Calculated properties

Formula & Symmetry & System & Theory & Remark & Result \\
\hline
C & Fd-3m & pair made of a substitutional Be impurity and a substitutional Sn impurity, charge -1, spin 1/2, about C3v symmetry, nucleus: C with 4 C at 1.54 Å, 3.95 Å from the atom with the most spin & r2SCAN on HSE06 geometries & in a test radical the isotropic part was over 25% off the all-electron value & isotropic ¹³C hyperfine coupling a 17.8 MHz; axial ¹³C hyperfine coupling b (A∥ = a + 2b) 0.20 MHz \\
4H-SiC & P63mc & Mo on Si's site, 4H polytype, charge -1, spin 3/2, on the quasi-cubic site of Si, about Cs symmetry, nucleus: C with 3 Si at 1.85 Å and 1 Mo at 2.09 Å, 2.09 Å from the atom with the most spin & DD-PBE0 on HSE06 geometries & - & isotropic ¹³C hyperfine coupling a -10.8 MHz; axial ¹³C hyperfine coupling b (A∥ = a + 2b) 0.55 MHz; net spin on the atom (in its Voronoi cell) 0.064 electrons \\